DD-RSH-CAM predicts that As on Si's site in alpha-Si3N4 [P31c] (on the 6c site with 4 N neighbours at a mean 1.74 Å) has an As–N nearest-neighbour bond length for charge +1 of 1.76 Å, a displacement of As from the lattice site in charge state +1 of 0.01 Å, an As–N nearest-neighbour bond length for charge -1 of 1.87 Å, a displacement of As from the lattice site in charge state -1 of 1.45 Å, an As–N nearest-neighbour bond length for charge -3 of 1.90 Å and a displacement of As from the lattice site in charge state -3 of 1.71 Å.
rev-vdW-DF2 predicts that an ordered monolayer of the phosphonic acid C12H27O3P (R-PO(OH)2 → RPO3* + H2, R = dodecyl) on clean W(110) (remark: this kind of calculation missed its lab check) has a SAM packing density with the lowest energy per adsorbate (3.54 vs 4.04 vs 4.72) of 4.72 molecules/nm².